DFT results

When gallium at the Σ5 (310)[001] symmetric tilt grain boundary in fcc copper (one solute atom per 0.81 nm²) is calculated with PBEsol (remark: only its sign in r2SCAN was checked against measurements), the change in Griffith work of interfacial separation per solute atom (Rice-Wang, negative if embrittling), solute at the energetically preferred site on either fracture surface is -0.28 eV.
We ran RPBE on interstitially dissolved O at the (101)[010] symmetric tilt boundary in θ-CuAl2 (one solute atom per 0.92 nm²) (remark: not checked against measurements; a lower structure of the clean boundary exists) and found that its change in Griffith work of interfacial separation per solute atom (Rice-Wang, negative if embrittling), solute at the energetically preferred site on either fracture surface is 0.24 eV.
When Si substituting for Al at the coincidence interface of NiAl(110) with Si-terminated 3C-SiC(111) (one solute atom per 1.16 nm², matched at 10:14 surface cells, rotated by 10.9°, SiC strained by 1.4% and -0.6%) is calculated with r2SCAN (remark: this method missed its lab check; an idealized interface, with no sites tried inside the SiC; includes a transfer of charge that parted faces wouldn't have), the Rice-Wang strengthening energy per solute atom (positive = strengthening, negative = embrittling), solute remaining on the SiC surface is 1.70 eV and the ΔW_sep/A, solute on the SiC fracture surface is 0.23 J/m2.
We ran PBEsol on Cl on the Si sublattice at the Σ5 (310)[001] symmetric tilt GB of NiSi2 with the fluorite structure (one solute atom per 0.92 nm²) (remark: not checked against measurements; the fracture surfaces are metastable; the cut leaves faces that lie above the crystal's plain ones) and found that its change in Griffith work of interfacial separation per solute atom (Rice-Wang, negative if embrittling), solute at the energetically preferred site on either fracture surface is -2.41 eV.
When Ta at the coincidence interface of Mo(110) with Si-terminated 3C-SiC(111) (one solute atom per 0.84 nm², matched at 6:5 surface cells, rotated by 19.5°, SiC strained by 2.3% and 0.2%) is calculated with PBEsol (remark: the same calculation in r2SCAN missed its lab check; an idealized interface, with no sites tried inside the SiC), the ΔW_sep per solute atom (Rice-Wang), solute on the Mo fracture surface, negative for embrittlement is 0.10 eV.
When interstitial C at the coincidence interface of tetragonal MoSi2(110) with N-terminated wurtzite AlN(000-1) (one solute atom per 0.71 nm², matched at 4:9 surface cells, rotated by 0.1°, AlN strained by -2.8% and -3.1%) is calculated with RPBE (remark: the same calculation in r2SCAN missed its lab check; an idealized interface, with no sites tried inside the AlN; the fracture surfaces are metastable; the conductor would break within itself first), the Rice-Wang strengthening energy per solute atom (positive = strengthening, negative = embrittling), solute remaining on the MoSi2 surface is -1.63 eV.
When Ir (fcc) sigma-3 (112)[1-10] symmetric tilt grain boundary containing Th (one solute atom per 0.72 nm²) is calculated with RPBE (remark: only its sign in r2SCAN was checked against measurements), the change in Griffith work of interfacial separation per solute atom (Rice-Wang, negative if embrittling), solute at the energetically preferred site on either fracture surface is -2.55 eV.
We ran RPBE on the Si_Al substitutional defect at the Al3Sc(111)/Ti(0001) coincidence-lattice interface (one solute atom per 0.87 nm², matched at 1:4 surface cells, rotated by 0°, Ti strained by -1.6% and -1.6%) (remark: the same calculation in r2SCAN missed its lab check; an idealized interface, with no sites tried inside the Ti; a lower structure may exist; a lower, rearranged form isn't counted; the conductor would break within itself first) and found that its ΔW_sep per solute atom (Rice-Wang), solute on the Ti fracture surface, negative for embrittlement is 0.86 eV.